NH4FeMo2O8 (Pnma); hybrid DFT (HSE06); computed smallest valence-to-conduction band separation at the same k-point: 3.83 eV
SiH2 (P21/m); r2SCAN+rVV10; computed smallest valence-to-conduction band separation at the same k-point: 3.84 eV
Cs3U2O6(PO4) (C2/c); DFT (r2SCAN); computed smallest valence-to-conduction band separation at the same k-point: 2.51 eV; bandgap calculated with spin–orbit coupling (SOC): 2.03 eV
C13H8CuN4O6 (P-1); hybrid DFT (HSE06); computed smallest valence-to-conduction band separation at the same k-point: 2.26 eV
ordered TlMg0.5Cd0.5Br3 (R-3); r2SCAN+rVV10; computed smallest valence-to-conduction band separation at the same k-point: 3.08 eV; bandgap calculated with spin–orbit coupling (SOC): 2.76 eV
NaTlTiF6 (P312); hybrid DFT (HSE06); computed smallest valence-to-conduction band separation at the same k-point: 5.06 eV; bandgap calculated with spin–orbit coupling (SOC): 4.96 eV; computed lowest direct bandgap including spin-orbit interaction: 5.04 eV
Li2MgRh2O6 (C2/m); hybrid DFT (HSE06); computed smallest valence-to-conduction band separation at the same k-point: 0.86 eV
Ba3Cr2S6 (R-3c); hybrid DFT (HSE06); computed smallest valence-to-conduction band separation at the same k-point: 2.18 eV